Within HSE06 on r2SCAN+rVV10 geometries, a free-standing (100) slab of tetragonal (P42/nmc) Hf₀.₅Zr₀.₅O₂ with 8 cation layers (indexed with a = 3.6 Å, b = 3.6 Å, c = 5.2 Å, Hf and Zr on alternating planes, each surface with 1 NH in place of O per 37 Å²) (remark: not checked against measurements; the film left that phase as it relaxed, and what it became depends on the search; rough, as the bare film leaves this phase) is found to have a total-energy change per substitution of NH for O on the bare film, with uptake of NH₃ and release of H₂O (negative when energetically favoured) of 1.148 eV.
a free-standing (110) slab of tetragonal (P42/nmc) HfO₂ with 4 cation layers (indexed in a 3.6 × 3.6 × 5.2 Å basis, double-sided H₂O adsorption, 2 per side per 26 Å² cell) was studied in r2SCAN+rVV10 (remark: this method missed its lab check; the bare film was held to its symmetry), where its average adsorption energy E_ads per H₂O molecule, referenced to the clean slab (negative if favourable) equals -2.246 eV.
Within one-shot HSE06 on r2SCAN+rVV10 orbitals and geometries, a freestanding ZrO₂ membrane with (110) faces and 8 cation layers, derived from the cubic Fm-3m polymorph (36 Å² surface cell, 2 H₂O added to each of the top and bottom faces) (remark: the same calculation in r2SCAN+rVV10 missed its lab check; the film left that phase as it relaxed, and what it became depends on the search; rough, as the bare film leaves this phase) is found to have an average adsorption energy E_ads per H₂O molecule, referenced to the clean slab (negative if favourable) of -1.604 eV.